DFT results

Hf2ZrC2 [R-3m]; r2SCAN; L* (CIELAB colour) 72; colour parameter a* -1; CIE 1976 b* coordinate 1; chroma C* 1
Ca3Y2ScSe6 [C2/m]; r2SCAN; L* (CIELAB colour) 35; colour parameter a* 21; CIE 1976 b* coordinate -5; chroma C* 21